Simulation summary

Q: What does PBEsol give for half-Heusler TiPtGe?
A: The bulk modulus is 168 GPa.